Calculated properties

Formula & Space group & System & Theory & Remark & Result \\
\hline
K2Ca2BiAs & P4mm & +1.5% biaxial strain in the (001) plane & DFT (r2SCAN) & - & length of lattice vector a 5.320 Å; c-axis length 7.979 Å; mass per unit volume 3.252 g/cc; average nearest-neighbour interatomic distance 3.180 Å; minimum first-shell distance around Bi 3.188 Å; first-shell Bi bond distance (max.) 3.436 Å \\
Mg₅Sc₃ & I4/mmm, No. 139 & - & DFT (r2SCAN) & - & length of lattice vector a 5.077 Å; c-axis length 14.24 Å; mass per unit volume 2.319 g/cc; average nearest-neighbour interatomic distance 3.087 Å \\
CSe & Pnma & at 1.5 GPa & r2SCAN+D3(BJ) & - & volume strain ε_V -16.64 % \\
HfMo₂C₃ & P-3m1, No. 164 & - & DFT (PBEsol) & - & bulk elastic modulus 321 GPa \\
Fe2P-type Pd₂Ge & - & - & rSCAN & - & mean atomic volume 15.0 A^3/atom \\
CsZnBiBr₆ & P312, No. 149 & - & DFT (r2SCAN) & - & mean atomic volume 40.0 A^3/atom \\
ZrTiNb₄Mo₆ & C2/m, No. 12 & - & DFT (PBEsol) & - & min. optical phonon freq. at Γ (imag. as negative) 129.3 cm^-1 \\
Y₂Ru₃Ni & R-3m, No. 166 & - & M06-SX & - & DOS within ~0.2 eV of E_F 0.311 states/eV per atom \\
BaRaCaSeO₆ & F-43m, No. 216 & - & DFT (r2SCAN) & - & m_e* 0.50 m_e \\
Li₂SrS₂ & P-3m1, No. 164 & - & DFT (r2SCAN) & - & directionally averaged hole effective mass (harmonic mean) 0.675 m_e \\
BaInGa₃ & I-4m2, No. 119 & (001) in-plane biaxial strain of +3% & PET-MAD-S 1.6 (machine-learned potential) & without LO-TO splitting & top zone-centre optical mode 201 cm^-1 \\
MgGe₂ & R-3m, No. 166 & in the MgSi₂ lattice & DFT (r2SCAN) & - & DOS within ~0.2 eV of E_F 0.228 states/eV per atom; ⟨v_F⟩ 7.878 10⁵ m/s \\